Calculated properties

In₂GaP₃ in Pmn2₁, point defect Si_Ga, 1/4 substitution | r²SCAN (remark: doubtful) | substitution energy: 1.42 eV
Nb₂Rh in I4/mcm | PET-MAD-S 1.6 (machine-learned potential) | elastic constant C44: 58.20 GPa | Poisson's ratio (Hill average): 0.378 | longitudinal speed of sound in a polycrystal: 5.296 km/s | transverse speed of sound in a polycrystal: 2.345 km/s | elastic Debye temperature: 305.3 K
Mg₅Cu in P-62m, (10-10) facet, 9.2 Å slab | TM | computed band gap: 0.00 eV
Ba₂GeBi₅ in I4mm, neutral point defect Ge_Bi (5-fold site), calculated in a cell of 32 atoms | r²SCAN (remark: doubtful: the cells may differ in a second way, such as a distortion that only some of them made, so their differences needn't come from the stated change) | density of states within about 0.4 eV of the Fermi level: 0.460 states/eV per atom
TiNiAl₂ in P3m1, (11-20) facet, 8.4 Å slab | HISS (remark: doubtful: it includes the strain energy of another functional's geometry) | surface energy: 1.60 J/m²
Hf6ZrCN6 in R3m, neutral Hf vacancy (site 3 of 6), 42-atom cell, from the pure elements | r²SCAN | formation energy: 1.98 eV
fluorite-type PtAl₂ in Fm-3m, point defect Ge_Pt, 1/16 substitution | r2SCAN+SOC | density of states within about 0.4 eV of the Fermi level: 0.354 states/eV per atom
TiCu2Al in Fm-3m, Hf substituting for Cu, 1 in 16 | LDA | density of states within about 0.4 eV of the Fermi level: 0.569 states/eV per atom
CaPbBi₂As₂O₁₂ in C2 | r²SCAN | hole mass (harmonic mean over directions): 0.849 m_e | energy of mixing from CaBiAsO6 and PbBiAsO6 in the P312 structure: 6.258 meV/atom
VRh in Cmmm, (100) facet, 8.6 Å slab | HISS | density of states within about 0.2 eV of the Fermi level: 0.653 states/eV per atom
Ti₃Co₃Ge₂Si in P-62m, point defect Ru_Co, x_Ru = 11.1% | PBEsol (remark: doubtful) | net spin moment of the cell: 1.562 μB
cotunnite-type MnF₂ in Pnma, (001) facet, 10.3 Å slab | r²SCAN (remark: not the ground state) | ionization energy: 5.83 eV
Sr2MgBi2 in Cmc21 | r²SCAN | formation energy: -0.97 eV per atom
V₃Mo₂Pd in P4/mmm, point defect Nb_V (next to 4 Mo, 4 Pd and 6 V), 1/12 substitution | HSE06 (remark: doubtful: it includes the strain energy of another functional's geometry) | substitution energy: -0.08 eV
Cu3Au-type PtCu₃, point defect Fe_Pt, x_Fe = 11.1% | PBEsol+DMFT | largest lasting moment of a d shell in the paramagnet: 2.632 μB | largest instantaneous moment of a d shell: 2.758 μB
Pd₂AgSb in Fm-3m, (110) facet, 9.1 Å slab | LDA (remark: doubtful) | density of states within about 0.2 eV of the Fermi level: 0.492 states/eV per atom